Compound, Symmetry, Case, Functional, Remark, Result, experiment
molybdenum tungsten telluride MoWTe4, "C2/m, No. 12", uniaxial [010] strain of -1.5%, rVV10, doubtful, hole mass (harmonic mean over directions) 0.638 m_e, -
TiZr3O8, I4/mmm, on the lattice of HfZr3O8, PBE, doubtful, hole mass (harmonic mean over directions) 0.707 m_e, -
calcite-type GaBO3, R-3c, -1.2% biaxial strain in the (0001) plane, r2SCAN, doubtful, hole mass (harmonic mean over directions) 1.778 m_e, -
cubic aluminum phosphide, -, "[110], [001] shear strain component = +1.5%", PBEsol, -, hole mass (harmonic mean over directions) 0.344 m_e; energy relative to the unstrained cell 0.850 meV/atom; shear stress 0.888 GPa, -
Li6O2ClBr, P4/mmm, -, TPSS, doubtful, hole mass (harmonic mean over directions) 1.160 m_e, -
indium gallium aluminum nitride InGa4AlN6, "Cm, No. 8", "+2% biaxial strain in (010), no Poisson relaxation", PBEsol, -, "hole mass (harmonic mean over directions) 0.412 m_e; energy relative to the unstrained cell 11.95 meV/atom; mean in-plane stress, positive in tension 7.957 GPa", -
lanthanum yttrium gallium oxide LaYGa2O6, "P4/mmm, No. 123", -, PBEsol, doubtful, hole mass (harmonic mean over directions) 0.892 m_e, -
TiO2, P3221, "+1.5% biaxial strain in the (0001) plane, other dimensions held", PBEsol, doubtful, hole mass (harmonic mean over directions) 1.712 m_e, "unstrained TiO2 (anatase, I41/amd): hole mass = 0.8 m_e"